HSE06//r²SCAN+rVV10 gives the reaction NH2(surface) + HCl(g) → Cl(surface) + NH3(g) on β-Si3N4(0001) with 6.0 NH2 and 6.0 NH per nm², after replacing 6.0 NH2 per nm² by Cl (1.50 nm² cell) (remark: not checked against measurements) an avg. reaction energy, zero to current coverage of -0.34 eV and a mean reaction energy between 4.0 nm⁻² and this coverage of -0.22 eV.